DFT results

HSE06 hybrid DFT predicts that the Cd$_{2}$Hg$_{3}$S$_{3}$Se$_{2}$ (010) surface [Imm2] (4.2 Å film) has a surface energy γ of 0.18 J/m². r2SCAN meta-GGA gives SrPb$_{3}$Ti$_{2}$O$_{8}$ [Amm2] a volume per atom of 14.0 Å³ per atom. r2SCAN meta-GGA gives gold replacing platinum in RhPtCu$_{2}$ [Cm] (1 in 9) an a-axis length of 4.643 Å, a lattice constant b of 2.679 Å, a unit-cell parameter c of 8.713 Å, an average nearest-neighbor distance at the 12-coordinate dopant site of 2.698 Å and a change in average atomic volume of 0.486 %. r²SCAN+D3(BJ) gives a neutral Ar interstitial in ZrVI6 [P-31m] (24-atom cell) (remark: not the ground state) a maximum host-atom displacement of 0.263 Å. DFT (PBEsol) predicts that Pd substituting for Pt (site 1 of 3) in V2RhPt5 [Pbam] (1 in 20) has a density of states within about 0.4 eV of the Fermi energy of 1.044 states/eV per atom, a degree of spin polarisation around E$_{F}$ of 55.07 %, a net spin magnetic moment per cell of 7.229 μ_B and a largest on-site spin moment of 1.173 μ_B. HSE06 hybrid DFT predicts that Hf$_{9}$Zr$_{3}$N$_{5}$F [Cm] (middle pair) has a density of states within about 0.4 eV of the Fermi energy of 0.380 states/eV per atom. WC predicts that the (111) surface of Mg2C [Fm-3m] (9.4 Å film) has an electron affinity χ of 2.35 eV. PET-OMat-S+D3(BJ) (machine-learned potential) gives the MgHN (110) surface [Ama2] (7.0 Å film) a surface energy γ of 1.29 J/m². DFT (PBEsol) predicts that the Nb$_{2}$Co$_{7}$ (001) surface [C2/m] (17.5 Å film) has a theoretical band gap of 0.00 eV. PET-OMat-S (machine-learned potential) gives V$_{3}$W$_{2}$Al [P4/mmm] a Hill-averaged shear modulus G$_{H}$ of 75.82 GPa, a Young's modulus E in the Hill approximation of 200.8 GPa, an elastic stiffness coefficient c$_{11}$ of 305.3 GPa, an elastic stiffness coefficient c$_{12}$ of 151.9 GPa, an elastic stiffness coefficient c$_{13}$ of 131.6 GPa and an elastic stiffness coefficient c$_{33}$ of 278.8 GPa. AM05 gives a neutral Sn-on-Au antisite (next to 3 Bi, 2 Cu and 3 Sn) in Au2Cu2Sn3Bi [P3m1] (32-atom cell, from the pure elements) (remark: doubtful: it includes the strain energy of another functional's geometry) a formation energy of 0.61 eV. r²SCAN+rVV10 predicts that Mn substituting for Hg in beta-HgS [F-43m] (1 in 16) has a substitution energy E$_{sub}$ of -1.78 eV. HSE06 hybrid DFT gives CuAgZnSnS$_{4}$ [P2$_{1}$] a theoretical band gap of 0.89 eV. As measured, CuAgZnSnS4 (phase not stated) has a band gap of 1.4 eV. PET-OMat-S (machine-learned potential) predicts that Ge substituting for Sn (next to 3 S and 3 Te) in Sn2S3Te [P3m1] (1 in 8) (remark: doubtful: it includes the strain energy of another functional's geometry) has a substitution energy E$_{sub}$ of 0.47 eV. r2SCAN meta-GGA gives a neutral lanthanum-site vacancy in LaAuGa$_{2}$ [R-3m] (32-atom cell) a density of states within about 0.4 eV of the Fermi energy of 0.463 states/eV per atom. HSE06+D3(BJ) gives a sheet of Re2S3Se [P-1] (2 layers) a theoretical band gap of 1.78 eV.